Simulation summary

At the MACE-MPA-0 (machine-learned potential) level, MnCo4Fe4 [#139] shows a bulk modulus of 126 GPa. According to r²SCAN+D3(BJ), P2Se3 [#164] has a bulk modulus of 44 GPa. According to PBEsol, Nb2Mn [#139] has a bulk modulus of 217 GPa. At the MACE-MPA-0 (machine-learned potential) level, Hf3Bi2Sb [#63] shows a bulk modulus of 83 GPa. According to PBEsol, Pt3Ni4 [#146] has a bulk modulus of 247 GPa. At the HSE06 level, TiPdSi [#186] shows a bulk modulus of 164 GPa. According to MACE-MPA-0 (machine-learned potential), La4Al3InO12 [#2] has a bulk modulus of 171 GPa. At the PBEsol level, Ga2Si2S5O [#8] shows a bulk modulus of 73 GPa. At the PBEsol level, Al [#166] shows a bulk modulus of 81 GPa. In the lab, Al (Fm-3m) shows a bulk modulus of 75 GPa (adiabatic). According to MACE-MPA-0 (machine-learned potential), Ge7Si6C [#160] has a bulk modulus of 75 GPa. According to PET-OMat-S (machine-learned potential), Sc5Pt4Si [#123] has a bulk modulus of 124 GPa. According to PET-OMat-S (machine-learned potential), MnFe5Ga6 [Immm] (remark: not the ground state) has a bulk modulus of 96 GPa.